According to vdW-DF-cx, rhombohedral NaSn2Sb2 (sodium tin antimonide) (space group No. 166) has an average volume per atom of 30.3 Å³/atom.
At the HSE06 level, trigonal rubidium hexafluoroplumbate (space group No. 159) shows a calculated smallest direct gap of 5.65 eV and a calculated Eg (with SOC) of 5.63 eV.
At the r²SCAN with spin-orbit coupling level, monoclinic Na2LuInO4 (sodium lutetium indium oxide) (space group No. 12) shows a r2SCAN spin splitting at the valence band maximum of 0.000 meV, a Rashba spin-orbit coupling strength at the top of the valence band in r2SCAN of 0.00 eV Å, a CBM spin splitting (r2SCAN) of 0.000 meV, a Rashba coupling strength αR at the bottom of the conduction band in r2SCAN of 0.00 eV Å and a valence-band-edge valley splitting calculated with r²SCAN of 0.000 meV.
According to r2SCAN, hexagonal RbSr(CO3)F (space group No. 187) has a density of 3.60 g/cm3, an energy relative to the most stable decomposition products of -9 meV atom⁻¹ and a cohesive energy Ec of 5.40 eV per atom.
According to r²SCAN, for the best-conducting or the mean polarisation, cubic Lu-Pt compound LuPt (space group No. 221) has a lowest plasmon energy ħω_p (highest-conductivity or averaged polarization) of 11.57 eV.
At the derived from a calculation of effective masses (r²SCAN on HSE06+D3's structure, without spin-orbit coupling) level, hexagonal molybdenum(IV) sulfide (space group No. 194) shows a r2SCAN-calculated average conduction-band effective mass parallel to the layers of 0.60 mₑ.
At the an independent-particle absorption spectrum (r²SCAN, shifted to HSE06's gap) level, K3Au3As2 (space group R-3m) shows a photon energy at which the absorption coefficient reaches 1 μm⁻¹ of 1.62 eV, an ε∞ (IPA) of 8.57, a polarization anisotropy of the absorption onset of 0.80 eV and a calculated blueshift of the optical absorption onset from the electronic band gap of 0.01 eV.
At the r²SCAN+rVV10 level, tetragonal BaAl2Te4 (barium aluminum telluride) (space group No. 125) shows a highest hole effective mass in any crystal direction of 0.86 mₑ, a vertical energy spacing from the valence band edge to the next band below of 0.07 eV, a smallest splitting between the lowest and next conduction bands near the conduction band minimum of 1.09 eV and a minimum splitting between the top two valence bands near the VBM of 0.00 eV.
According to PBEsol, quasi-harmonic to first order, hexagonal Ho-Au-Cd compound HoAuCd (space group No. 189) has an αL (directional mean, 300 K, PBEsol) of 12.4 ×10⁻⁶ K⁻¹, a PBEsol mean coefficient of linear thermal expansion (CLTE) between 300 and 1000 K of 12.8 ×10⁻⁶ K⁻¹, a GGA-PBEsol mean Grüneisen coefficient at room temperature of 1.80 and a thermal pressure coefficient αK_T at room temperature (PBEsol) of 3.46 MPa/K.
At the r²SCAN+rVV10 level, Cs2Cu2TiSe4 (space group P42/mcm) shows a calculated smallest direct gap of 1.83 eV.
At the r2SCAN level, monoclinic Cs2YCuBr6 (cesium yttrium copper bromide) (space group No. 8) shows a formation energy per atom of -1.78 eV per atom.
According to HSE06, monoclinic MgSnGeO5 (space group No. 15) has a total magnetic moment per atom of 0.00 μB per atom.
According to linear response in r²SCAN, YMgPb (space group I4/mmm) has a λep (r2SCAN) of 0.20.
At the r²SCAN+rVV10 level, trigonal Al2Br3Cl3 (space group No. 157) shows a density of 3.35 g/cm3, an energy relative to the most stable decomposition products of 16 meV atom⁻¹ and a cohesive energy Ec of 3.50 eV per atom.
According to r2SCAN, hexagonal Li2PtP (lithium platinum phosphide) (space group No. 187) has a density of 6.76 g/cm3, an energy relative to the most stable decomposition products of 14 meV atom⁻¹ and a DOS at EF of 0.28 per eV per atom.
According to r²SCAN, from the optical spectrum, cubic Li-Ca-Al compound LiCaAl4 (space group No. 216) has an intraband plasma frequency of 6.59 eV.
At the HSE06 level, cubic NaBa4Bi3O12 (sodium barium bismuth oxide) (space group No. 229) shows a calculated electronic band gap of 2.09 eV.
According to r2SCAN, hexagonal Hf4InC2S (space group No. 187) has a total magnetic moment per atom of 0.00 μB per atom.
At the r2SCAN level, rhombohedral calcium silicofluoride (space group No. 146) shows an ε(0) of 9.8.
At the r²SCAN with independent particles and HSE06's gap, at 589 nm level, orthorhombic CdSiSe2S (space group No. 20) shows a birefringence Δn at 589 nm for a photon energy below the direct gap of 0.050 and a refractive index n at 589 nm (below the direct band gap) of 2.47.
According to r2SCAN, BiGeAsO6 (space group R3) has a CBM effective mass of 0.43 mₑ.
According to r2SCAN, trigonal BeAlWN3 (beryllium aluminum tungsten nitride) (space group No. 156) has a density of 7.75 g/cm3, an energy relative to the most stable decomposition products of 55 meV atom⁻¹ and a cohesive energy Ec of 6.05 eV per atom.
According to HSE06, Na3LuTiO5 (space group C2/m) has a calculated electronic band gap of 4.64 eV.
According to r2SCAN, rhombohedral KY3Zn4Te2 (potassium yttrium zinc telluride) (space group No. 166) has a total magnetic moment per atom of 0.00 μB per atom.
According to r²SCAN, for the best-conducting or the mean polarisation, tetragonal YRuPO (space group No. 129) (wavelength: 633, thickness: 10) has a lowest plasmon energy ħω_p (highest-conductivity or averaged polarization) of 17.42 eV.
At the PBEsol with the coupling to phonons level, orthorhombic YGe2 (yttrium germanide) (space group No. 63) shows a Sommerfeld coefficient of 4.59 mJ/(mol K²).
According to r2SCAN, hexagonal ThIrP (thorium iridium phosphide) (space group No. 187) has a total solar absorptance of a smooth, flat surface of 51 %, a localised surface plasmon Q factor (−ε1/ε2) for 633 nm light of 0.00, a R at 633 nm of 50 %, a daylight transmittance at a film thickness of 10 nm of 39 % and a polarised reflectance contrast ΔR at 633 nm of 3 points.
At the r²SCAN+rVV10 level, tetragonal Ba2H2Te (space group No. 139) shows a density of 5.08 g/cm3, an energy relative to the most stable decomposition products of -8 meV atom⁻¹ and a cohesive energy Ec of 3.58 eV per atom.
At the r2SCAN level, Ca2PtZn (space group Fm-3m) shows a formation energy per atom of -0.58 eV per atom.
At the r²SCAN+rVV10 level, rhombohedral Li8Zn5Si3 (lithium zinc silicide) (space group No. 160) shows a formation energy per atom of -0.24 eV per atom.
At the r²SCAN+rVV10, for the best-conducting or the mean polarisation level, PdRhO2 (space group R-3m) shows a photon energy for an interband contribution of 1 to the imaginary permittivity (light polarized along the best-conducting direction or polarization-averaged) of 0.72 eV and a lowest plasmon energy ħω_p (highest-conductivity or averaged polarization) of 9.00 eV.
According to r2SCAN, monoclinic Y2Re2C3 (yttrium rhenium carbide) (space group No. 12) has a total magnetic moment per atom of 0.00 μB per atom.